First-principles data

reaction Al(N(CH3)2)3* → Al(N(CH3)2)2* + N(CH3)2* on Al/Ni-terminated NiAl(110) precovered with 4.3 N(CH3)2 per nm², 1.64 nm² cell by harmonic transition-state theory on RPBE//rev-vdW-DF2 (remark: the barrier may be far too high, as the path may not begin at the reactant's lowest pose; the saddle has no imaginary mode on a rigid slab; the layer rearranges into a higher form than its reference, and a lower one may exist; the search may have missed a lower arrangement of the layer; may be too fast, as any rise to the separated fragments isn't counted; the reactant is unbound in this method, so this means little) => log10 of the rate constant of the forward reaction in s⁻¹ at 200 °C -51.4, log10 of the rate constant of the forward reaction in s⁻¹ at 300 °C -41.1, log10 of the rate constant of the forward reaction in s⁻¹ at 400 °C -33.8